gas-phase DEA reaction POF₂ + e⁻ → POF⁻ + F; PBE0-D3(BJ)//ωB97X-D3(BJ) (remark: not checked against measurements); thermochemical threshold energy at 0 K: 2.44 eV
gas-phase reaction TaEtF4 → TaF4 + Et; r²SCAN-D4//PBE0-D3(BJ); bond dissociation enthalpy at 298 K: 259.5 kJ/mol
the gas-phase dissociation B(CO) → B + CO; r²SCAN-D4//ωB97X-D3(BJ) (remark: not checked against measurements); bond dissociation energy at 0 K: 1.92 eV
complex formation step C₆H₅N₃ + [Ga(H₂O)₆]³⁺ ⇌ [Ga(C₆H₅N₃)(H₂O)₅]³⁺ + H₂O in aqueous medium, ligand, in any protonation state: benzotriazole; ωB97M-V/SMD//B3LYP-D4 with no outer waters (remark: this method missed its lab check; the method's mean absolute error on like measurements is 8.1 log units); log10 of the binding constant at 25 °C: 0.9; standard Gibbs energy of reaction at 25 °C: -5.0 kJ/mol
near-interface oxygen vacancy in a-HfO₂/a-Al₂O₃, site in the amorphous Al₂O₃ film, 4.2 Å off interface 2, CN = 3 (Al); DFT-HSE06 (remark: one site in one model; a nearby site is lower; a lower state of another sort isn't counted; a lower structure may be missing; this method missed its lab check); transition level above valence band of amorphous HfO2 (+2/0): 3.66 eV; transition level below conduction band of amorphous HfO2 (+2/0): 1.89 eV; transition level above valence band of amorphous Al2O3 (+2/0): 3.58 eV; transition level below conduction band of amorphous Al2O3 (+2/0): 1.86 eV
GaN, vacancy-mediated aluminum diffusion on the gallium sublattice, path: the lowest for long-range travel within one plane, charge -3; DFT-PBEsol (remark: not checked against measurements); migration barrier: 2.04 eV
(112̄1) twin boundary in WC-type MoP; RPBE (remark: not checked against measurements); work of separation: 3.32 J/m²
Al(Me-amd)I2 adsorption on the Al/Ir-terminated (110) surface of IrAl, Me-amd: N,N'-dimethylacetamidinate; detailed balance with unit sticking on rev-vdW-DF2 (remark: this method missed its lab check on binding energies; an adsorbate has partly split; some starts fell apart, so it may be short-lived); log10 of the desorption rate constant in s⁻¹ (200 °C): -5.5; log10 of the desorption rate constant in s⁻¹ (300 °C): -0.9; log10 of the desorption rate constant in s⁻¹ (400 °C): 2.4
La/Na co-substituted Sr₃Ti₂O₇ (Ruddlesden-Popper phase, 2 La and 2 Na replacing Sr in 2 f.u.), lowest arrangement found, stress-free, space group Cc, the ideal Ruddlesden-Popper cell's axes a ≤ b; DFT (LDA) (remark: the same calculation in r2SCAN+rVV10 missed its lab check; the cell is polar, so this may be a frozen ferroelectric's response); soft-mode frequency along a: 202 cm-1; soft-mode frequency along b: 202 cm-1; soft-mode frequency along c: 158 cm-1; soft-mode share of the ionic permittivity along a: 0.10; soft-mode share of the ionic permittivity along b: 0.10; soft-mode share of the ionic permittivity along c: 0.14
reaction MoCp(CO)2(NO)* → Mo(cyclo[CCHCHCHCH])(CO)2(NO)* + H* on Mo(110) precovered with 4.6 H per nm², supercell area of 1.75 nm²; optB88-vdW//rev-vdW-DF2 (remark: the same calculation in rev-vdW-DF2 missed its lab check on clean surfaces' barriers; the barrier may be too high, as the path starts above the reactants' lowest state); activation barrier from the adsorbed reactant: 1.53 eV; energy of the transition state relative to the gas-phase reactant: -4.36 eV; energy of the transition state less that on the clean surface, both relative to the gas: -0.44 eV
reaction Ru(acac)(CO)2* → Ru(acac)(CO)* + CO* on Ru(10-11), acac: acetylacetonate; r²SCAN+rVV10//rev-vdW-DF2 (remark: this method puts whole depositions too far uphill); reaction energy (each species adsorbed separately): -0.54 eV
Al3Sc [Pm-3m], L12 structure, in tension along [100], other stresses relaxed; DFT-r2SCAN; volume change (at 1% tensile strain): 0.7 %; volume change (at 2.5% tensile strain): 1.8 %; volume change (at 5% tensile strain): 3.6 %; volume change (at 7.5% tensile strain): 5.4 %; volume change (at 10% tensile strain): 7.2 %; volume change (at 12.5% tensile strain): 8.8 %
gas-phase DEA reaction RuH(CO)₂ + e⁻ → Ru(CO)₂⁻ + H; ωB97M-V//ωB97X-D3(BJ) (remark: not checked against measurements; unsure, as CCSD(T) disagrees); thermochemical threshold energy at 0 K: 1.63 eV
alpha-Ga2O3 [R-3c], Br on O's site; HSE06 + a hydrogenic model with r²SCAN's band mass (remark: the host's gap may be too narrow; this method missed its lab check); transition level above valence band (+1/0): 4.62 eV; transition level below conduction band (+1/0): 0.02 eV
one Al atom on suspended graphene with a tetravacancy of one C and its three nearest neighbours, mono-H-terminated at all 6 rim atoms, adsorption configuration, supercell of 74 atoms excluding the adatom; r²SCAN+rVV10; work function (on the atom's side): 4.39 eV
2×1-reconstructed Si(001) with rebonded SB steps, otherwise H-terminated, reaction Si3H8(g) → Si2H5* + SiH3* (dissociative adsorption) at the two atoms of the upper terrace's last dimer (bare Si and bare Si), 4.73 nm² supercell; r²SCAN+rVV10; Si-Si distance at the transition state (a bond that the reaction forms, shorter of two): 2.62 Å; Si-Si distance at the transition state (a bond that the reaction forms, longer of two): 2.88 Å; Si-Si distance at the transition state (a bond that the reaction breaks): 2.49 Å; lower bound on the transition state's imaginary frequency: 145 cm-1